First-principles data

HSE06 predicts that a defect pair of Ti replacing In and interstitial O in bixbyite diindium trioxide (charge +2, spin 1/2, on the In site with 6 O at a mean 2.19 Å, about C1 symmetry, nucleus: In with 6 O at 2.09 to 2.27 Å, 2.27 Å from the atom with the most spin) (remark: the isotropic part lacks core polarization) has a principal ¹¹⁵In hyperfine value (smallest in size) of -18.3 MHz, a principal ¹¹⁵In hyperfine value (middle in size) of -19.6 MHz and a principal ¹¹⁵In hyperfine value (largest in size) of -21.0 MHz.